First-principles data

compound & symmetry & system & theory & remark & result \\
\hline
ordered In₀.₂₅Al₀.₇₅P₀.₅As₀.₅ & Cm & (010) slab, 4.0 Å slab & N12-SX & - & E_vac − E_CBM 3.33 eV \\
Rh₇Pt₂ & P3̄1m & (0001) slab, 6.6 Å slab & mBEEF & - & average DOS within approximately ±0.2 eV of the Fermi level 1.704 states/eV per atom \\
tetragonal hafnium oxide & - & bismuth-on-hafnium substitution, sublattice concentration 1/16 & HSE06 hybrid DFT & doubtful: two programs disagree under PBEsol & substitutional energy 9.13 eV \\
Ba₃LaO₄ & Pmn2₁ & (010) slab, 7.6 Å slab & DFT (PBEsol) & - & work function Φ 2.60 eV \\